Calculated properties

monoclinic Hf2TiPd4P4 [Pm, no. 6], [001] axis strained uniaxially by -2.25% / PET-OMat-S (machine-learned potential) / volume per atom: 16.2 Å³/atom
InGa7Te3Se5 [P3m1], -3% biaxial strain in the (0001) plane / r²SCAN+D3(BJ) / energy relative to the unstrained structure: 17.92 meV/atom / mean in-plane stress σ_∥ (positive = tensile): -3.616 GPa